compound  symmetry  case  functional  result
Nb2AlN  P6_3/mmc  -  r2SCAN meta-GGA  formation energy -0.83 eV per atom
LaAu2Zn2  I4/mmm  +1.5% axial strain in the [001] direction  DFT (PBEsol)  volume 20.3 Å³ per atom